{"formula": "BaHgGeSe4", "sg": "Ama2", "case": "+5.4% [001]/[010] shear strain", "xc": "GGA-PBEsol", "CBM effective mass [m_0]": 0.47}
{"formula": "ordered Ge1.5Si1.5N4", "sg": "R3", "xc": "GGA-PBE", "CBM effective mass [m_0]": 0.34}
{"formula": "In2GaAlS6", "sg": "P-6m2", "xc": "GGA-PBE", "CBM effective mass [m_0]": 0.10}
{"formula": "InGaAl2O6", "sg": "R3", "xc": "rSCAN", "CBM effective mass [m_0]": 0.32}
{"formula": "Cu3NbTe2S2", "sg": "Cmm2", "case": "on the lattice of Cu3NbSe2S2", "xc": "GGA-PBEsol", "remark": "doubtful", "CBM effective mass [m_0]": 0.95}
{"formula": "Ge2In2O5", "sg": "P-3m1", "xc": "r2SCAN meta-GGA", "CBM effective mass [m_0]": 0.21}
{"formula": "layered perovskite KLaTiO4", "case": "biaxially strained by +1.6% in the (001) plane", "xc": "GGA-PBEsol", "CBM effective mass [m_0]": 0.80}
{"formula": "ScBi2FeO6", "sg": "R3", "case": "biaxially strained by +3% in the (0001) plane", "xc": "GGA-PBEsol", "remark": "doubtful", "CBM effective mass [m_0]": 3.86}
{"formula": "Sr3SeTe2", "sg": "P-6m2", "xc": "PBEsol+D3(BJ)", "CBM effective mass [m_0]": 0.47}
{"formula": "lutetium tantalate (LuTaO4)", "sg": "P-4m2", "xc": "DFT-LDA", "remark": "doubtful", "CBM effective mass [m_0]": 0.62}
{"formula": "BaCaF2Cl2", "sg": "R-3m", "case": "pressure: 1 GPa", "xc": "DFT-LDA", "CBM effective mass [m_0]": 0.88}
{"formula": "15R-silicon carbide", "sg": "R3m", "case": "+1.5% biaxial (0001) strain at constant perpendicular cell length", "xc": "GFN1-xTB (tight binding)", "CBM effective mass [m_0]": 0.56, "experimental value": "unstrained SiC (15R, R3m): electron mass = 1 m_e"}